With r2SCAN, we obtain for PrOsSi in P4/nmm a volume per atom of 21.2 A^3/atom.